* NiAgS4 (space group #13), neutral V_Ag center, 24-atom supercell: DFT (r2SCAN) N(E) within ~0.4 eV of E_F 0.564 states/eV per atom
* A15 Nb3Sn (space group #223), Pd_Sn center, substitution level 1/8: SCAN+rVV10 N(E) within ~0.4 eV of E_F 1.052 states/eV per atom
* La9Co2Sn3 (space group P-3m1): DFT (PBEsol) N(E) within ~0.4 eV of E_F 0.860 states/eV per atom
* TiVCSi (space group #25), neutral C_i center, 32-atom supercell: DFT (r2SCAN) (remark: doubtful: the average over energy may be far from the value at the Fermi level itself, and can even change the other way) N(E) within ~0.4 eV of E_F 0.539 states/eV per atom
* PdCu2In (space group #123), neutral V_In center, 32-atom supercell: mTASK N(E) within ~0.4 eV of E_F 0.298 states/eV per atom
* La8Ge3AsTe4 (space group #166): DFT (LDA) N(E) within ~0.4 eV of E_F 0.271 states/eV per atom
* MoPt3 (space group #47), Ni_Pt center (next to 4 Mo and 8 Pt), doped with 4.17% nickel: DFT (r2SCAN) N(E) within ~0.4 eV of E_F 0.757 states/eV per atom
* HfTiMo2N4 (space group #12): r2SCAN+SOC N(E) within ~0.4 eV of E_F 0.394 states/eV per atom
* CaHfCu4Al2 (space group #187), neutral V_Hf center, 32-atom supercell: DFT (PBEsol) N(E) within ~0.4 eV of E_F 0.448 states/eV per atom
* Pd2Au7CuSn6 (space group #6): r2SCAN+SOC N(E) within ~0.4 eV of E_F 0.329 states/eV per atom
* Ba8Au2P (space group #12): DFT (r2SCAN) N(E) within ~0.4 eV of E_F 1.074 states/eV per atom
* TaW4Mo (space group #164), neutral V_W center (next to 3 Ta and 5 W), 36-atom supercell: DFT (PBEsol) N(E) within ~0.4 eV of E_F 0.488 states/eV per atom
* CsCl-type ScPd: WC N(E) within ~0.4 eV of E_F 0.719 states/eV per atom
* Cr5S8 (space group #12): hybrid DFT (HSE06) (remark: not the ground state) N(E) within ~0.4 eV of E_F 0.122 states/eV per atom, DOS spin polarization near E_F 87.05 %, maximum spin magnetic moment on a single atom 3.017 μ_B
* Sr2RuRhGe2 (space group P-4m2): MS-PBEl N(E) within ~0.4 eV of E_F 0.514 states/eV per atom
* PdSe (space group R3m), neutral Pd-on-Se antisite, 30-atom cell: DFT (PBEsol) N(E) within ~0.4 eV of E_F 0.504 states/eV per atom
* Rh3Mg2In (space group #123): DFT (r2SCAN) N(E) within ~0.4 eV of E_F 0.431 states/eV per atom
* W3Mo3Al2 (space group R32), neutral Mo vacancy, 32-atom cell: DFT (r2SCAN) N(E) within ~0.4 eV of E_F 0.470 states/eV per atom
* WCo2Ni (space group #119), neutral Co_W center, 36-atom supercell: DFT (r2SCAN) N(E) within ~0.4 eV of E_F 0.691 states/eV per atom, DOS spin polarization near E_F -16.07 %, total spin moment per cell 24.45 μ_B, maximum spin magnetic moment on a single atom 2.174 μ_B
* Y3Sb2S (space group P-3m1), Ge substituting for Sb, 1 in 8: AM05 N(E) within ~0.4 eV of E_F 0.278 states/eV per atom
* VHf2TaC4 (space group #166), neutral Vac_V center, 32-atom supercell: WC N(E) within ~0.4 eV of E_F 0.316 states/eV per atom
* Hf2PdH2 (space group #139), neutral V_Hf center, 25-atom supercell: hybrid DFT (HSE06) N(E) within ~0.4 eV of E_F 0.389 states/eV per atom
* Ti3B2 (space group #127), neutral V_B center, 30-atom supercell: hybrid DFT (HSE06) N(E) within ~0.4 eV of E_F 0.767 states/eV per atom
* Ta4MoSSe9 (space group R3m), neutral S-on-Se antisite (site 2 of 9), 45-atom cell: r2SCAN+D3(BJ) N(E) within ~0.4 eV of E_F 0.521 states/eV per atom
* Ta2FeB2 (space group #127): HSE12 N(E) within ~0.4 eV of E_F 0.191 states/eV per atom, DOS spin polarization near E_F -6.75 %, maximum spin magnetic moment on a single atom 2.890 μ_B
* Rh2Pt4In7Sn (space group #6): hybrid DFT (HSE06) N(E) within ~0.4 eV of E_F 0.363 states/eV per atom, energy relative to the composition-weighted average of RhPt2Sn4 and RhPt2In4 in their R-3m forms 8.404 meV per atom
* Cr4BiSe8 (space group #166), neutral B_i center, 26-atom supercell: DFT (r2SCAN) N(E) within ~0.4 eV of E_F 0.256 states/eV per atom, DOS spin polarization near E_F 57.71 %, total spin moment per cell 23.36 μ_B, maximum spin magnetic moment on a single atom 3.248 μ_B
* gamma-TiCu (space group P4/nmm): DFT (r2SCAN) N(E) within ~0.4 eV of E_F 0.566 states/eV per atom
* Rh3CuAl4 (space group Pmmm), Li substituting for Cu, 1 in 4: DFT (PBEsol) N(E) within ~0.4 eV of E_F 0.351 states/eV per atom
* LaAuGa2 (space group R-3m), neutral La-on-Au antisite, 32-atom cell: DFT (r2SCAN) N(E) within ~0.4 eV of E_F 0.434 states/eV per atom
* Ba2SnBiO6 (space group Fm-3m): r2SCAN-L N(E) within ~0.4 eV of E_F 0.110 states/eV per atom
* ScZrIrAg (space group F-43m): optB86b-vdW N(E) within ~0.4 eV of E_F 0.772 states/eV per atom